First-principles data

Within RPBE//rev-vdW-DF2, CH3OH* → CH2OH* + H* on Mo(110) already carrying 7.1 × 10¹⁴ F adatoms/cm² (1.12 nm² of surface per periodic cell) (remark: the barrier may be too high, as the path starts above the reactants' lowest state; the layer rearranges into a higher form than its reference, and a lower one may exist) is found to have an activation barrier from the adsorbed reactant of 1.13 eV and an energy of the transition state less that on the clean surface, both relative to the gas of 0.38 eV.
Within RPBE//rev-vdW-DF2, the reaction RuO(dmbd)* → Ru(dmbd)* + O* on Ru(10-11) (dmbd: 2,3-dimethylbutadiene) (remark: the barrier may be far too high, as the path may not begin at the reactant's lowest pose; the top lies below the separated reactants or products) is found to have an activation barrier from the adsorbed reactant of -0.12 eV.
the reaction cyclo[CH2CHCHCHCHCH]* → C6H6* + H* on Rh(111) precovered with 7.9 CO per nm² (1.01 nm² of surface per periodic cell) was studied in r2SCAN+rVV10//rev-vdW-DF2 (remark: the same calculation in rev-vdW-DF2 missed its lab check on clean surfaces' barriers; the slab's lower magnetic state isn't used), where its activation barrier from the adsorbed reactant equals 0.32 eV, its reverse activation barrier from the separately adsorbed products equals 1.05 eV and its energy of the transition state less that on the clean surface, both relative to the gas equals 0.65 eV.